{"formula": "zinc-blende AlN co-doped with 4.17% Hf on the cation sublattice and 4.17% C on the anion sublattice", "case": "fully relaxed Al₄₆Hf₂C₂N₄₆ supercell, one special quasi-random structure", "xc": "DFT (LDA)", "remark": "not checked against measurements", "E − E_wz [meV per formula unit]": 54.6}
{"formula": "hydroxylated β-Ga₂O₃ substrate, (010) face, OH site density 5.8 nm^-2 (terminal) and 5.8 nm^-2 (bridging)", "case": "reaction O-H* + ZrCl4 → O-ZrCl3* + HCl (first ligand exchange), surface supercell of 1.37 nm²", "xc": "ωB97M-V//r2SCAN+rVV10", "remark": "not checked against measurements; other bonds change too", "energy of reaction between isolated reactants and isolated products [eV]": -1.61, "reaction energy ΔE, separated reactants → adsorbed products (before desorption) [eV]": -2.02, "desorption energy E_des (gaseous product) [eV]": 0.41}
{"formula": "Co(0001) (clean surface)", "case": "ordered monolayer of the carboxylic acid C7H6O2 (R-COOH → RCOO* + ½ H2, R = phenyl), packing density 4.76 molecules/nm², 2 per supercell", "xc": "r2SCAN+rVV10 on rev-vdW-DF2 geometries", "remark": "not checked against measurements", "per-molecule reaction energy ΔE_r (from the uncoated surface and gaseous reactant, ΔE_r < 0 favorable) [eV]": -1.56, "Φ_bare [eV]": 5.12}
{"formula": "adsorbate-free Mo (110) facet", "case": "O atom (in O2Ru; bonded to Ru, and to 3 Mo of the surface; one of 2 alike) of reacted RuO4 (split into ORu (on Mo) and 3 × O (on Mo)), coverage 0.89 × 10¹⁴ cm⁻²", "xc": "PBEsol ΔSCF on r2SCAN+rVV10 geometries", "remark": "not checked against measurements; other products may be lower", "O 1s XPS chemical shift referenced to O bonded to Ru in the free RuO₄ molecule after addition of the adsorbate-free surface's work function [eV]": -3.80}
{"formula": "TiSi", "sg": "Pnma", "case": "N migration by the interstitial mechanism, in the slowest direction, along [001]", "xc": "RPBE + harmonic transition-state theory on rescaled r2SCAN geometries and vibrations", "remark": "not checked against measurements", "base-10 logarithm of the diffusivity D (m²/s) at 100 °C": -25.4, "base-10 logarithm of the diffusivity D (m²/s) at 400 °C": -16.9, "base-10 logarithm of the diffusivity D (m²/s) at 800 °C": -13.0, "apparent activation energy of the diffusion coefficient at 400 °C [eV]": 1.40, "log10 D_0 (D_0 in m²/s, T = 400 °C)": -6.4}
{"formula": "InGaZnO4", "sg": "P2/m", "case": "Ir on Ga's site, Ga and Zn ordered in rows, charge +3, spin 1/2, about Cs symmetry, nucleus: In with 6 O at 2.15 to 2.23 Å, 4.87 Å from the atom with the most spin", "xc": "DD-PBE0 on HSE06 geometries", "quadrupolar coupling constant C_Q of ¹¹⁵In [MHz]": 187, "atomic spin population (Voronoi partitioning) [electrons]": 0.000}
{"formula": "O_i near the a-Al₂O₃/a-InGaZnO₄ interface", "case": "0.8 Å into the amorphous InGaZnO4 from interface 1, bonded to 1 O at charge +2, bonded to 1 Al + 1 Ga + 1 Zn at charge -2", "xc": "DFT-HSE06", "remark": "one site in one model; a metastable level; the glass itself may hold the carrier; includes a wider rearrangement of the stack; the defect moves or rebonds away from this site; not converged with the cell's size; this method missed its lab check", "thermodynamic transition level ε(0/-1) relative to the valence band maximum of amorphous InGaZnO₄ [eV]": 2.00, "(0/-1) charge transition level below the CBM of amorphous InGaZnO₄ [eV]": 0.62, "thermodynamic transition level ε(0/-1) relative to the valence band maximum of amorphous Al₂O₃ [eV]": 1.61, "(0/-1) charge transition level below the CBM of amorphous Al₂O₃ [eV]": 3.83, "thermodynamic transition level ε(-1/-2) relative to the valence band maximum of amorphous InGaZnO₄ [eV]": 0.70, "(-1/-2) charge transition level below the CBM of amorphous InGaZnO₄ [eV]": 1.92}
{"formula": "zinc oxide", "case": "point defect Ru_Zn, charge +3, spin 1/2, about Cs symmetry, nucleus: Zn with 4 O at 1.96 to 2.08 Å, 3.42 Å from the atom with the most spin", "xc": "r2SCAN on HSE06 geometries", "remark": "the isotropic part lacks core polarization", "isotropic part of the zinc-67 hyperfine coupling [MHz]": 4.94, "b(⁶⁷Zn) (hyperfine convention A∥ = a + 2b) [MHz]": 1.09}
{"formula": "4H-SiC slab with SiO₂-covered polar surfaces", "case": "interstitial C (charge 0; 2.4 Å into the 4H-SiC from the interface at the C face (000-1) of 4H-SiC; nearest its centre are C at 0.0 Å, C at 1.4 Å and C at 1.5 Å) in a stack", "xc": "PBEsol on HSE06 geometries", "remark": "atoms' shifts narrowly missed their lab check; one small model of the interface", "defect-induced Si 2p core-level binding-energy shift without final-state effects, for an individual atom 2.7 Å from the defect centre [eV]": -0.22, "defect-induced C 1s core-level binding-energy shift without final-state effects, for an individual atom 2.7 Å from the defect centre [eV]": 0.21, "defect-induced C 1s core-level binding-energy shift without final-state effects, for an individual atom 2.9 Å from the defect centre [eV]": -0.09, "defect-induced ΔE_B(Si 2p) (initial state, averaged over 2 atoms 2.9 Å from the defect center) [eV]": 0.08, "defect-induced Si 2p core-level binding-energy shift without final-state effects, for an individual atom 3.0 Å from the defect centre [eV]": 0.09, "defect-induced C 1s core-level binding-energy shift without final-state effects, for an individual atom 3.0 Å from the defect centre [eV]": -0.10}
{"formula": "gaseous CCl2BrI⁻", "case": "doublet, anion of: bromodichloroiodomethane", "xc": "ωB97X-D3(BJ)", "spin population (Hirshfeld) of the bromine atom": 0.07, "spin population (Hirshfeld) of the iodine atom": 0.41}
{"formula": "the gas-phase dissociative electron attachment e⁻ + MoCl2(CO) → MoCl(CO) + Cl⁻", "xc": "ωB97M-V//ωB97X-D3(BJ)", "remark": "not checked against measurements; a ground state's spin is unsure", "0 K thermochemical limit for the reaction [eV]": 0.00}
{"formula": "a-Al₂O₃ slab with 7.2 surface OH per nm²", "case": "reaction O-H* + Hf(NMe2)4 → O-Hf(NMe2)3* + HNMe2 (Hf(NMe2)4 = tetrakis(dimethylamido)hafnium) at a full inhibitor layer of butylphosphonic acid (bound by BuPO3H2 + OH* → PC4H10O3* + H2O; 5.4 per nm²), supercell area of 1.11 nm²", "xc": "r2SCAN+rVV10", "remark": "not checked against measurements; from a constrained structure, not a true saddle; one patch of a glass that a learned potential made; the reference layer relaxed to a lower form; the slab has a lower form", "transition-state level, with the zero of energy at the separated reactants [eV]": 13.43, "reaction barrier from the adsorbed state [eV]": 14.09}